{"compound": "Al₂In₂SrBaTe₈", "space_group": "P422", "method": "PET-MAD-S 1.6+D3(BJ) (machine-learned potential)", "arithmetic mean of the Voigt and Reuss shear moduli [GPa]": 14.90, "Hill-averaged Young's modulus [GPa]": 37.39, "highest Γ-point phonon frequency of the simulation cell [1/cm]": 322.9, "BaInAlTe₄–SrInAlTe₄ mixing energy (P4/nbm endmembers as reference) [meV per atom]": 1.001, "ν_H": 0.254, "v_L (polycrystal) [km/s]": 2.982}
{"compound": "AuMnO₃", "space_group": "P2₁/m", "method": "PBEsol", "remark": "not the ground state", "arithmetic mean of the Voigt and Reuss shear moduli [GPa]": 39.81, "Hill-averaged Young's modulus [GPa]": 103.9, "largest local spin magnetic moment μ_spin [μB]": 3.145, "ν_H": 0.304, "v_L (polycrystal) [km/s]": 4.256, "S-wave velocity of the polycrystalline material [km/s]": 2.257}
{"compound": "Ga7N4P3", "space_group": "R3m", "method": "PBEsol", "arithmetic mean of the Voigt and Reuss shear moduli [GPa]": 63.49, "Hill-averaged Young's modulus [GPa]": 161.7, "second-order elastic constant C11 [GPa]": 202.5, "second-order elastic constant C12 [GPa]": 72.59, "second-order elastic constant C13 [GPa]": 65.10}
{"compound": "Zn₄CdSe₂Te₃", "space_group": "Cm", "method": "Stillinger-Weber (force field)", "arithmetic mean of the Voigt and Reuss shear moduli [GPa]": 26.27, "Hill-averaged Young's modulus [GPa]": 68.81, "ν_H": 0.310, "v_L (polycrystal) [km/s]": 4.121, "S-wave velocity of the polycrystalline material [km/s]": 2.163, "Debye temperature derived from elastic moduli [K]": 239.9}